DFT results

| formula | symmetry | case | method | remark | magnetic moment [μB/atom] | experimental value |
|---|---|---|---|---|---|---|
| VFeIrGe | F$\bar{4}$3m | - | GGA-PBE | not the ground state | 0.48 | - |
| Cs$_2$Cr$_4$O$_7$ | Cm | - | PBE+U | - | 0.92 | - |
| MnFe2Ni3 | P2/m | -2.25% biaxial strain in the (001) plane | LDA | - | 1.17 | - |
| AgCo2 | P-3m1 | - | GGA-PBE | - | 1.12 | - |
| In2V2O3S3 | C2 | +1.6% biaxial strain in the (001) plane | GGA-PBE | - | 0.39 | - |
| VMn$_3$O$_8$ | Pmmm | +1.5% biaxial strain in the (010) plane, other dimensions held | LDA | - | 0.29 | - |
| Ca$_4$MnFe$_8$O$_{17}$ | C2 | - | PBE+U | - | 0.50 | - |
| TiHI | P6$_3$/mmc | - | LDA | - | 0.00 | - |
| CoNi$_3$ | P4/mmm | - | GGA-PBEsol | - | 0.88 | CoNi3 (Fm-3m): saturation moment per atom = 0.9 μB (extrapolated to 0 K and infinite field, magnetic induction) |
| Ta2Mo2Se5Te3 | P3m1 | - | PBE+D3(BJ) | doubtful | 0.06 | - |
| MnFePt$_6$ | P4/mmm | +1.6% biaxial strain in the (100) plane, other dimensions held | SCAN | - | 1.17 | - |
| Mn$_4$Te$_3$Se | R$\bar{3}$m | +1.5% uniaxial strain along [0001], other dimensions held | GGA-PBEsol | - | 0.00 | - |
| Sr$_4$Ni$_3$F$_{14}$ | P$\bar{6}$2m | - | PBE+U | - | 0.10 | - |
| MnFe2Co2 | Fmmm | -3% biaxial strain in the (001) plane | GGA-PBE | - | 1.73 | - |
| LaAgVO$_4$ | P4/nmm | - | PBE+U | - | 0.00 | - |
| NbNi$_4$Sn | F$\bar{4}$3m | on the lattice of ZrNi4Sn | GGA-PBEsol | - | 0.13 | - |